adsorbate-free Ta(110), surface Ta atom (bonded to 10 Ta, and to 3 O of the adsorbate; 0.3 Å above the adsorbate-free surface's top heavy atom) beside reacted RuO4 (split into ORu (on Ta) and 3 × O (on Ta)), coverage 0.81 × 10¹⁴ cm⁻² by r²SCAN ΔSCF on r²SCAN+rVV10 geometries (remark: its lab check passed, but had no case like this; other products may be lower) => E_B(Ta 4f7/2) (E_F = 0, calibrated to one experimental line) 23.40 eV, Ta 4f7/2 chemical shift referenced to the substrate's own Ta 4f7/2 line 1.83 eV, initial-state contribution to the substrate-referenced tantalum 4f7/2 binding-energy shift 1.88 eV, relaxation contribution to the Ta 4f7/2 chemical shift with respect to the substrate peak -0.05 eV
uncovered, distorted (100) face of TaN in its cubic phase, surface Ta atom (bonded to 5 N, and to 2 C of the adsorbate; 0.6 Å below the adsorbate-free surface's top heavy atom; one of 2 alike) beside intact adsorbed benzene, coverage 0.65 × 10¹⁴ cm⁻² by r²SCAN ΔSCF on r²SCAN+rVV10 geometries (remark: its lab check passed, but had no case like this; the thin slab distorts; the surface is metastable, as it has a lower form; the slab is probably too thin, so it may be 0.4 eV off; its calibration, in a metal, may not carry over) => E_B(Ta 4f7/2) (E_F = 0, calibrated to one experimental line) 23.92 eV
hydroxyl-covered monoclinic ZrO₂(1̄11) with a bridging OH density of 4.5 × 10¹⁴ cm⁻², Ta atom (bonded to 5 Cl, and to O of the surface) of intact adsorbed TaCl5, coverage 0.75 × 10¹⁴ cm⁻² by r²SCAN ΔSCF on r²SCAN+rVV10 geometries (remark: its lab check passed, but had no case like this; its calibration, in a metal, may not carry over; a bond of the surface opens; less sure for a transition metal in a compound) => Ta 4f7/2 binding energy (referenced to the vacuum level of the adsorbate-free surface, calibrated to one measured line) 31.27 eV